Ni₅V₂O₈F₄ in P1̄, No. 2 was studied in DFT-HSE06, where its calculated energy band gap equals 4.16 eV.